Calculated properties

With DFT-LDA, we obtain for Ni substituting for Al in C11b Cr2Al (I4/mmm) (11.1% Ni) a density of states within about 0.4 eV of the Fermi level of 0.854 states/eV per atom.
With rev-vdW-DF2, we obtain for intermetallic Ag$_3$CuIn$_3$ (P6$_3$/mmc) (remark: doubtful) a density of states within about 0.4 eV of the Fermi level of 0.327 states/eV per atom.